[r²SCAN] Pt7Sb (Fm-3m): bulk modulus K = 239 GPa
[an optimally tuned hybrid (PBE-based, with a spin-orbit correction)] Na2Zn3F8 (C2/m): offset of the lowest direct gap above the band gap, calculated with the optimally tuned hybrid = 0.16 eV
[r2SCAN+rVV10] (110) Zn3BeSe4 surface (P-43m): E_vac − E_CBM (semilocal DFT) = 3.53 eV, semilocal ionization energy = 6.02 eV
[HSE06] HgCdO2 (C2/m): theoretical energy gap = 1.93 eV
[r²SCAN] 1T-CrSe2: interlayer slip barrier per unit area = 4.00 meV/Å^2, interlayer sliding barrier (at the harder gap if there are two) = 4.00 meV/Å^2
[r²SCAN] Nb4Fe2N (Fd-3m): density = 8.28 g/cm3, decomposition energy ΔE_d (compound minus competing phases) = -6 meV/atom, atomization energy per atom = 6.17 eV atom⁻¹, density of states at the Fermi level = 0.63 per eV per atom
[r²SCAN] Mn4Rh3Ga2 (P-1): formation energy E_f of the most favorable swap defect between two different elements = 0.40 eV
[r²SCAN] TiAu2 (I4/mmm), nonmagnetic calculation: bulk modulus K = 170 GPa
[r²SCAN] Sc12Co6Te (Im-3): G-modulus = 35 GPa, Young's modulus E = 90 GPa
[HSE06] CuAu2SbS4 (I-42m): net magnetization = 0.00 Bohr magnetons per atom
[r2SCAN+rVV10, Reuss's bound at 300 K] C15 LaAl2: B_R (300 K, r2SCAN) = 68.8 GPa; vs measured: bulk modulus = 69 GPa
[the study of doping limits (r2SCAN+rVV10, against HSE06's band edges)] Na2CN2 (C2/m): upper limit of the Fermi level under n-type doping, measured down from the CBM = 0.44 eV, p-type doping limit above the VBM = 1.08 eV
[r²SCAN] (11-20) BaMg7Zn4O12 surface (P3m1) (remark: perhaps lowered by a distortion): surface energy = 0.69 J/m2
[r²SCAN] Pb2MgO3 (Pnma): G-modulus = 19 GPa, Young's modulus E = 47 GPa
[r2SCAN+rVV10] Hg7PtIn32Se24 (P1), (1-10) surface (remark: perhaps lowered by a distortion): surface energy = 0.44 J/m2
[r²SCAN] SrRhGa4Ge2 (P4/mmm): theoretical energy gap = 0.00 eV